at 0 K, r2SCAN predicts that chalcopyrite GeMgP$_{2}$ has a maximum r$_{ij}$^S of 3.54 pm/V, a constant-strain n³r normalised by the permittivity along the field for the most favourable direction of 8.10 pm/V and a largest product of refractive index cubed and clamped Pockels coefficient of 85.8 pm/V.
Boltzmann equation in r2SCAN predicts that FSTb (P4/nmm, #129) has a fraction of the phonon thermal conductivity carried by interband tunneling at 300 K (r2SCAN BTE) of 3.66 %, a max-to-min anisotropy ratio of the phonon thermal conductivity at 300 K from r²SCAN BTE calculations of 1.24, a lowest directional κ$_{L}$ at 300 K (r2SCAN, phonon BTE) of 4.57 W/m·K, a mean fractional phonon linewidth at T = 300 K from r²SCAN Boltzmann transport calculations of 2.37 % and an average lattice thermal conductivity at 300 K (r2SCAN) of 5.29 W/m·K.
r2SCAN+D4 predicts that I-Cu$_{2}$S$_{4}$W has an E$_{f}$ of -0.5 eV per atom.
revTPSS gives LaFeSi (P4/nmm) a magnetization M of 0.0 Bohr magnetons per atom.